Simulation summary

* tantalum hemicarbide (Ta2C) (space group P-3m1, no. 164), O interstitial, p(H2O) = p(H2) = 1 bar, assuming no compound formation: PBEsol on rescaled r2SCAN geometries (remark: not checked against measurements) log₁₀ c_eq (dissolved O atoms per host atom, T = 100 °C) -2.9, log₁₀ c_eq (dissolved O atoms per host atom, T = 400 °C) -2.8, log₁₀ c_eq (dissolved O atoms per host atom, T = 800 °C) -2.5
* C1 N1 Ti2 (space group I41/amd, no. 141), O interstitial, kick-out configuration with O on the N site, in equilibrium with 1 bar H2O and 1 bar H2, provided no compound precipitates: DFT-r2SCAN (remark: not checked against measurements; the lowest interstitial has a host atom off its site, which may take a high barrier to reach; in the undisturbed crystal it would dissolve less, bind to vacancies much more strongly and perhaps move faster) log₁₀ c_eq (dissolved O atoms per host atom, T = 100 °C) -42.6, log₁₀ c_eq (dissolved O atoms per host atom, T = 400 °C) -24.3, log₁₀ c_eq (dissolved O atoms per host atom, T = 800 °C) -15.7
* Ru1 Ti1 (space group Pm-3m, no. 221), O interstitial, p(H2O) = p(H2) = 1 bar, assuming no compound formation: r2SCAN+rVV10 on rescaled r2SCAN geometries (remark: not checked against measurements) log₁₀ c_eq (dissolved O atoms per host atom, T = 100 °C) -10.7, log₁₀ c_eq (dissolved O atoms per host atom, T = 400 °C) -6.7, log₁₀ c_eq (dissolved O atoms per host atom, T = 800 °C) -4.7